DFT results

| Formula | Space group | Theory | Result |
|---|---|---|---|
| Pd₃AgAu₁₂ | P4/mmm | r²SCAN | mean Bader atomic volume of palladium 15.3 Å^3; mean Bader atomic volume of silver 15.1 Å^3; mean Bader atomic volume of gold 17.5 Å^3 |
| SrCuGaGe₂ | I-4m2 | r²SCAN | mean Bader atomic volume of strontium 18.6 Å^3; mean Bader atomic volume of copper 16.5 Å^3; mean Bader atomic volume of gallium 17.9 Å^3; mean Bader atomic volume of germanium 23.0 Å^3 |
| LaCoNi | P-6m2 | r²SCAN | 450 nm reflectance 59 %; 550 nm reflectance 60 %; 633 nm reflectance 58 %; 650 nm reflectance 58 % |
| TiB | Cmcm | r²SCAN | wavelength at the reflectance minimum 520 nm; reflectivity at the bottom of the spectral dip 40 % |